Computed values

With ωB97M-V//ωB97X-D3(BJ), we obtain for the reactant complex of the gas-phase ligand exchange SiH(N(CH3)2)3 + Al(CH3)3 → SiH(CH3)(N(CH3)2)2 + Al(N(CH3)2)(CH3)2 (singlet) (remark: not checked against measurements) an enthalpy at 298 K relative to the separated reactants of -83.6 kJ/mol. With PW6B95-D3(BJ)//ωB97X-D3(BJ), we obtain for the reactant complex of the gas-phase oxidative addition MoHCp(CO)2 + SiH2Cl2 → MoH2(SiHCl2)Cp(CO)2 (singlet) (remark: not checked against measurements) an enthalpy at 298 K relative to the separated reactants of -77.4 kJ/mol. Calculations on a reaction intermediate of Hf(CH3)Cl3 + Al(CH3)3 → Hf(CH3)2Cl2 + Al(CH3)2Cl (ligand exchange, gas phase) (singlet, with both the old and the new bonds) with r²SCAN-D4//ωB97X-D3(BJ) (remark: not checked against measurements) yield an enthalpy at 298 K relative to the separated reactants of -59.1 kJ/mol. With r²SCAN-D4//ωB97X-D3(BJ), we obtain for the product complex of the gas-phase ligand exchange AlH(CH3)2 + SiF4 → AlH(CH3)F + SiF3CH3 (singlet) (remark: not checked against measurements) an enthalpy at 298 K relative to the separated reactants of -115.0 kJ/mol. Calculations on the product complex of the gas-phase protolysis Sc(MeCp)3 + HI → Sc(MeCp)2I + MeCpH (singlet; MeCpH: 1-methylcyclopentadiene) with PBE0-D3(BJ)//ωB97X-D3(BJ) (remark: not checked against measurements) yield an enthalpy at 298 K relative to the separated reactants of -152.3 kJ/mol. With PBE0-D3(BJ)//ωB97X-D3(BJ) (ωB97X-V for some structures), we obtain for the product complex of the gas-phase ligand exchange RuHF4 + SiH4 → RuH2F3 + SiH3F (quartet) (remark: not checked against measurements) an enthalpy at 298 K relative to the separated reactants of -22.1 kJ/mol. With ωB97M-V//ωB97X-D3(BJ), we obtain for the product complex of the gas-phase ligand exchange SiF4 + AlI3 → SiF3I + AlFI2 (singlet) (remark: not checked against measurements) an enthalpy at 298 K relative to the separated reactants of 5.5 kJ/mol. Calculations on the product complex of the gas-phase protolysis Rh(NH2)2F4 + NH3 → Rh(NH2)3F3 + HF (quartet) with ωB97M-V//ωB97X-D3(BJ) (remark: not checked against measurements) yield an enthalpy at 298 K relative to the separated reactants of -96.2 kJ/mol. Calculations on the product complex of the gas-phase abstraction Pt(MeCp)(CH3)3 + O → Pt(MeCp)(CH2)(CH3)2 + OH (triplet) with ωB97M-V//ωB97X-D3(BJ) (remark: not checked against measurements) yield an enthalpy at 298 K relative to the separated reactants of -39.1 kJ/mol. Calculations on the reactant complex of the gas-phase reaction MoCp2 + Si(OH)(CH3)(OSiH3)2 → MoH(OSi(CH3)(OSiH3)2)Cp2 (triplet; second reactant: a molecular model of a silanol beside a methyl; surface modeled: a low-k organosilicate) with PBE0-D3(BJ)//ωB97X-D3(BJ) (remark: not checked against measurements) yield an enthalpy at 298 K relative to the separated reactants of -44.2 kJ/mol. With ωB97M-V//ωB97X-D3(BJ), we obtain for the encounter complex of SnCl2 and SiF2 preceding the gas-phase insertion that yields Sn(SiClF2)Cl (singlet) (remark: not checked against measurements) an enthalpy at 298 K relative to the separated reactants of -47.0 kJ/mol. Calculations on the pre-reaction complex of the gas-phase ligand exchange GaH(C2H5)2 + BH3 → GaH2(C2H5) + BH2CH2CH3 (singlet) with r²SCAN-D4//ωB97X-D3(BJ) (remark: not checked against measurements) yield an enthalpy at 298 K relative to the separated reactants of -164.9 kJ/mol. Calculations on the reactant complex of the gas-phase silylation Cu(dmap)2 + SiHCl3 → Cu(SiCl3)(dmap) + Hdmap (doublet; Hdmap: 1-dimethylamino-2-propanol, dmap: 1-dimethylamino-2-propoxide) with ωB97M-V//ωB97X-D3(BJ) (remark: not checked against measurements) yield an enthalpy at 298 K relative to the separated reactants of -28.3 kJ/mol. With PW6B95-D3(BJ)//ωB97X-D3(BJ), we obtain for the reactant complex (RC) of the silylation ScBr3(g) + Si2Cl6(g) → Sc(SiCl3)Br2(g) + SiBrCl3(g) (singlet) (remark: not checked against measurements) an enthalpy at 298 K relative to the separated reactants of -62.9 kJ/mol. With PW6B95-D3(BJ)//ωB97X-D3(BJ), we obtain for the pre-reaction complex of the gas-phase ligand exchange SnH(CH3)3 + BH3 → SnH2(CH3)2 + BH2CH3 (singlet) (remark: not checked against measurements) an enthalpy at 298 K relative to the separated reactants of -84.3 kJ/mol. With PW6B95-D3(BJ)//ωB97X-D3(BJ), we obtain for the product complex of the vapor-phase ligand redistribution GeCl3CH3 + Al(CH3)3 → GeCl2(CH3)2 + Al(CH3)2Cl (singlet) (remark: not checked against measurements) an enthalpy at 298 K relative to the separated reactants of -156.0 kJ/mol. Calculations on the reactant complex of the gas-phase protolysis In(NH2)F2 + NH3 → In(NH2)2F + HF (singlet) with PBE0-D3(BJ)//ωB97X-D3(BJ) (remark: not checked against measurements) yield an enthalpy at 298 K relative to the separated reactants of -112.5 kJ/mol. Calculations on the initial complex formed between RhCl(CO)2 and HF in the gas phase before the oxidative-addition step that yields RhHClF(CO)2 (singlet) with r²SCAN-D4//ωB97X-D3(BJ) (remark: not checked against measurements) yield an enthalpy at 298 K relative to the separated reactants of -80.6 kJ/mol. With r²SCAN-D4//ωB97X-D3(BJ), we obtain for the reactant complex of the gas-phase reaction MoH2Cp2 + Si(OH)3(Si(OH)3) → MoH(Si(OH)3)Cp2 + SiH(OH)3 (singlet; second reactant: a molecular model of an oxygen vacancy, which is an Si-Si bond; surface modeled: silica) (remark: not checked against measurements) an enthalpy at 298 K relative to the separated reactants of -52.7 kJ/mol. With r²SCAN-D4//ωB97X-D3(BJ), we obtain for the product complex of the gas-phase reaction Mo(N(CH3)2)4 + SiH(NH2)3 → MoH(N(CH3)2)3 + Si(NH2)3(N(CH3)2) (singlet; second reactant: a molecular model of a hydride on nitride; surface modeled: silicon nitride) (remark: not checked against measurements) an enthalpy at 298 K relative to the separated reactants of -16.8 kJ/mol. Calculations on the product complex of the gas-phase abstraction Al(C2H5)3 + O → Al(CH3CH)(C2H5)2 + OH (triplet) with PBE0-D3(BJ)//ωB97X-D3(BJ) (remark: not checked against measurements) yield an enthalpy at 298 K relative to the separated reactants of -295.5 kJ/mol. Calculations on the encounter complex of CuI and SiCl2 preceding the gas-phase insertion that yields Cu(SiCl2I) (singlet) with r²SCAN-D4//ωB97X-D3(BJ) (remark: not checked against measurements) yield an enthalpy at 298 K relative to the separated reactants of -178.9 kJ/mol. Calculations on the reactant complex of the gas-phase abstraction Mo((CH3)3CN)2Cl2 + SiCl3 → Mo((CH3)3CN)2Cl + SiCl4 (doublet) with PBE0-D3(BJ)//ωB97X-D3(BJ) (remark: not checked against measurements) yield an enthalpy at 298 K relative to the separated reactants of -39.4 kJ/mol. With r²SCAN-D4//ωB97X-D3(BJ), we obtain for an intermediate of the gas-phase ligand exchange Ta((CH3)3CN)(N(CH3)2)3 + SiH2I2 → Ta((CH3)3CN)(N(CH3)2)2I + SiH2IN(CH3)2 (singlet, with both the old and the new bonds) (remark: not checked against measurements) an enthalpy at 298 K relative to the separated reactants of -28.9 kJ/mol.